Simulation summary

trigonal VNbS2Se2 (#164); DFT (LDA) (remark: doubtful); lowest zone-centre optic mode frequency (negative when imaginary) 39.84 1/cm
Au2TeS (Cmc21); DFT (PBEsol); lowest zone-centre optic mode frequency (negative when imaginary) 22.95 1/cm